rhombohedral MgIn8Ga6 [R-3] | DFT-r2SCAN | 5s-projected local density of states at the Fermi level per eV per indium atom 0.065 | 5p-projected local density of states at the Fermi level per eV per indium atom 0.29 | 4s-projected local density of states at the Fermi level per eV per gallium atom 0.061 | 4p-projected local density of states at the Fermi level per eV per gallium atom 0.46